Computed values

atomic Cl adsorbed on hydroxylated monoclinic HfO2(-111), with 2.3 terminal OH, 2.3 bridging OH and 2.3 H2O per nm² (coverage of 0.76 nm⁻²) was studied in r2SCAN+rVV10, where its shortest bond from adsorbate Cl to surface Hf equals 2.59 Å and its length of the shortest O-H···Cl H-bond, measured from the surface H atom to the acceptor equals 2.29 Å.